Calculated properties

Crystal, Symmetry, Case, Functional, Remark, ¹⁷O principal hyperfine coupling constant (smallest in magnitude) [MHz], ¹⁷O HFC principal value A_ii (second largest in magnitude) [MHz], ¹⁷O principal hyperfine coupling constant (largest in magnitude) [MHz], Core correction A_1c to the ¹⁷O Fermi-contact hyperfine coupling [MHz]
monoclinic HfO2, P21/c, "vacancy of Hf next to a vacancy of O, charge -1, spin 1/2, on the O site with 3 Hf at a mean 2.08 Å, about C1 symmetry, nucleus: O with 2 Hf at 1.93 to 1.98 Å, 2.79 Å from the atom with the most spin", HSE06 hybrid DFT, this charge is never the stable one, -4.10, -4.31, -20.9, 4.42
low quartz (SiO2), -, "N-As pair (N(O)–As(Si)), charge +1, spin 1/2, about C1 symmetry, nucleus: O with 2 Si at 1.59 to 1.62 Å, 2.63 Å from the atom with the most spin", HSE06 hybrid DFT, -, -0.41, -0.92, -4.74, 0.79